DFT results

When a Nb atom occupying a Si lattice site in β-silicon nitride (q = +1, defect density 1×10²⁰ cm⁻³, without phonon-carrier scattering, orientational average) is calculated with HSE06 (partly with r2SCAN force constants) + T-matrix and Boltzmann transport (remark: the same calculation in r2SCAN missed its lab check on dopants that give free carriers; the defect's scattering is probably a little low; may not be converged in the phonon mesh; this method makes the pure crystal's conductivity far too high), the added thermal resistivity at 300 K is 8.2 m K/kW.